Computed values

Formula, Symmetry, System, Functional, Remark, Result
LaRh₅, "P6/mmm, #191", no spin, r²SCAN, -, theoretical density 10.48 g/cc; cohesive energy per atom 5.50 eV atom⁻¹; N(EF) 1.156 per eV per atom
Fe₃Co₄Si, "Im-3m, #229", -, r²SCAN, -, theoretical density 7.96 g/cc; energy above the convex hull of competing phases 23 meV/atom; cohesive energy per atom 4.99 eV atom⁻¹; N(EF) 0.29 per eV per atom
Ca₂PO₃N, "Pnma, #62", -, HSE, -, calculated energy gap 5.5 eV
RbPrSe₄, "I4/mcm, #140", -, r2SCAN+rVV10, -, B0 37 GPa
Ba₆SrCa₂Al₆O₁₈, "R-3m, #166", temperature: 600, Boltzmann equation in r2SCAN, -, "r²SCAN-calculated mean κph at 600 K 1.16 W m⁻¹ K⁻¹; lowest directional κL at 600 K (r2SCAN, phonon BTE) 1.10 W m⁻¹ K⁻¹; lattice thermal conductivity anisotropy ratio κ_max/κ_min at 600 K (BTE, r2SCAN) 1.09; average relative linewidth ⟨Γ/ω⟩ at 600 K from the r2SCAN phonon Boltzmann equation 7.80 %; off-diagonal share of the lattice thermal conductivity at 600 K from r2SCAN Boltzmann transport 53.00 %"
β-NiB₄O₇, -, -, r2SCAN+U, -, shear modulus 148 GPa; Young's modulus E 368 GPa
LuZn₃Hf₃F₂₁, "C2/c, #15", -, PBE0, -, net magnetic moment μ 0.0 Bohr magnetons per atom
thionyl fluoride (SOF₂), "Cm, #8", -, HSE06+D3, -, volume per atom 18 Å³ per atom
CsAuSi₂Br₆, "Pa-3, #205", window: 120 400, r²SCAN, -, position of the strongest Raman peak between 120 and 400 cm⁻¹ 181 cm-1; Raman scattering efficiency of the strongest peak in the 120–400 cm⁻¹ range 520.4 10⁻⁹ per cm and steradian; differential Raman cross-section per unit volume summed over all non-LO lines between 120 and 400 cm⁻¹ 633.8 10⁻⁹ per cm and steradian; integrated intensity of the strongest Raman peak between 120 and 400 cm⁻¹ relative to the whole spectrum 36 %; ω_max(Γ) without LO-TO splitting 469 cm-1
sulvanite-type copper tantalum telluride, -, carriers: holes, "a thermal average over PBEsol's bands (fitted to HSE06's, with spin-orbit coupling)", -, hole conductivity effective mass (HSE06 bands) 0.446 m_e
Ba₃N, "P6₃/mcm, #193", (11-20) surface, r2SCAN+rVV10, -, work function Φ 2.5 eV
FeAl(BO₃)₂, "R-3, #148", "temperature: 300, grain: 20", r2SCAN+U, without scattering by spins, "maximum directional κL at room temperature from the r2SCAN+U phonon Boltzmann transport equation 22.10 W m⁻¹ K⁻¹; orientation-averaged κph at room temperature with all elements monoisotopic (Boltzmann transport, r2SCAN with a Hubbard U correction) 21.34 W m⁻¹ K⁻¹; lattice thermal conductivity along the a axis at room temperature from the Boltzmann transport equation with r2SCAN+U 22.10 W m⁻¹ K⁻¹; lattice thermal conductivity along the b axis at room temperature (BTE, r2SCAN+U) 22.10 W m⁻¹ K⁻¹; κL along c at room temperature (r2SCAN+U, phonon BTE) 18.98 W m⁻¹ K⁻¹"
BaSrBiI, R3m, -, r2SCAN+rVV10, -, shear modulus 14 GPa; Young's modulus E 34 GPa
ordered In₀.₁₂₅Ga₀.₈₇₅N, "P3m1, #156", -, HSE, -, calculated energy gap 1.9 eV
CuHgZnAlTe₄, "I-4, #82", -, HSE06 with spin-orbit coupling, -, calculated energy gap 1.3 eV
Y₂Bi₂O₇, "P2₁, #4", -, r²SCAN, -, "BTE-calculated LTC along the a axis at room temperature using r2SCAN 1.02 W m⁻¹ K⁻¹; r2SCAN lattice thermal conductivity κL in the b direction at room temperature from the phonon Boltzmann equation 1.15 W m⁻¹ K⁻¹; c-axis lattice thermal conductivity at room temperature from the Boltzmann transport equation with r2SCAN 0.95 W m⁻¹ K⁻¹; phonon mean-free-path at a normalised accumulated thermal conductivity of 0.5 at room temperature (Peierls–Boltzmann equation, r²SCAN) 8.3 nm; r2SCAN-BTE orientationally averaged lattice thermal conductivity at room temperature in the isotopically pure limit 1.04 W m⁻¹ K⁻¹; Γ_4ph/Γ_total of heat-carrying phonons at room temperature (r2SCAN, BTE) 18.9 %"
LiSc3S4, R-3m, -, r2SCAN+rVV10, -, "energy width ΔE of the transparent range above the lowest plasmon resonance 0.47 eV; bandwidth of hyperbolic dispersion 0.49 eV; CIELAB chroma C*ab 28; lightness L* 38; a* (+ red, − green) 26; b* component in CIE L*a*b* color space -11"
tetragonal trinickel phosphide, -, -, "Meep, on r2SCAN", -, wire grid polarizer contrast ratio at 193 nm 27.5 dB; 193 nm transmittance as a wire-grid polarizer 28 %
Sc5O4, I4/m, -, r²SCAN, -, formation energy from the elements -2.8 eV atom⁻¹
Na₂PdTeSe, "Imm2, #44", (013) surface, r2SCAN+rVV10, -, surface energy σ 0.4 J/m2
Ti₃SnO₈, "P-4m2, #115", -, r2SCAN+U, -, shear modulus 57 GPa; Young's modulus E 156 GPa
hexagonal antiperovskite Ba₃BiN, -, -, HSE, -, calculated energy gap 1.4 eV
HoHg₃, "P6₃/mmc, #194", -, r²SCAN, -, volume per atom 23 Å³ per atom
Hf2Pt2InSb, I-42d, -, r²SCAN, -, calculated energy gap 1.0 eV